{"formula": "(100)-oriented YNi2Si2 surface", "sg": "I4/mmm, #139", "case": "7.8-Å-thick slab", "xc": "DFT (PBEsol)", "calculated band gap [eV]": 0.00}
{"formula": "ordered Hf0.5Zr0.5SiO4", "sg": "I-4m2, #119", "case": "neutral Si vacancy defect (VSi) (site 2 of 2), 36 atoms/cell", "xc": "DFT (PBEsol)", "mean radial displacement of the defect's first coordination shell (positive outward) [Å]": 0.042, "maximum displacement of a host atom from its unrelaxed position [Å]": 0.082}
{"formula": "Al3Sb2P", "sg": "Cmc21", "xc": "SCAN", "remark": "doubtful: it includes the strain energy of another functional's geometry", "ΔHf [eV/atom]": -0.36}
{"formula": "fluorite-type CoSi2", "sg": "Fm-3m", "case": "neutral Si vacancy, 24-atom cell, Co-rich", "xc": "DFT (PBE)", "remark": "doubtful: it includes the strain energy of another functional's geometry", "formation enthalpy [eV]": 1.62}